Computed values

According to PBEsol, orthorhombic Mn2O4Sr (space group Ama2) has a D_calc of 5.38 g/cc.
At the r²SCAN+rVV10 level, hexagonal BeNaSb (space group P63/mmc) shows a D_calc of 3.74 g/cc, an E_compound − E_competing phases of 5 meV/atom and a cohesive energy per atom of 2.89 eV/atom. In experiments on BeNaSb (P63/mmc), the density is 3.71 g/cm³ (Ni2In type, directly measured density).